Computed values

Task: estimate the DFT (r2SCAN) result for monoclinic La6Ge2Se3S (C2).
Answer: avg. distance from Se to its 6 NNs 3.099 Å and avg. distance from S to its 6 NNs 3.046 Å